We ran ωB97X-D3(BJ) on gaseous PO2 (name: phosphorus dioxide) and found that its harmonic vibrational wavenumber (mode 1 of 3, in increasing order) is 402 cm-1, its harmonic vibrational wavenumber (mode 2 of 3, in increasing order) is 1123 cm-1 and its harmonic vibrational wavenumber (mode 3 of 3, in increasing order) is 1381 cm-1.

We ran r2SCAN with semicore states on a Zn atom (bonded to 4 O at 1.96 to 2.01 Å) in amorphous InGaZnO4 (cooled at 270 K/ps) (defect-free, quenched sample 6) (remark: such values missed their lab check; a learned potential made the glass) and found that its zinc-67 quadrupolar coupling C_Q is 25.8 MHz.

We ran scalar-relativistic r2SCAN on the krypton–cesium neutral-atom pair in isolation (lowest-lying electronic state obtained) and found that its highest occupied molecular orbital energy at a separation of 0.3 Å is -3.50 eV, its highest occupied molecular orbital energy at a separation of 0.35 Å is -2.68 eV, its highest occupied molecular orbital energy at a separation of 0.4 Å is -2.51 eV, its highest occupied molecular orbital energy at a separation of 0.45 Å is -3.94 eV, its highest occupied molecular orbital energy at a separation of 0.5 Å is -3.98 eV and its highest occupied molecular orbital energy at a separation of 0.6 Å is -3.42 eV.

We ran r2SCAN+rVV10 on Mg/Cu(100) surface alloy with 0.25 ML Mg in the top layer (remark: the added element's arrangement is assumed) and found that its work function Φ is 4.05 eV.